Task: estimate the GGA-PBEsol result for TiSi2C3 [P63mc].
Answer: lattice parameter a 3.139 angstrom, c lattice constant 15.70 angstrom, volumetric mass density 3.472 g/cc and avg. NN distance rNN 1.911 angstrom